First-principles data

YSc2Cu in Cmcm, (110) surface, 8.5 Å film / vdW-DF2 (remark: doubtful: it includes the strain energy of another functional's geometry) / surface energy σ 1.31 J m⁻²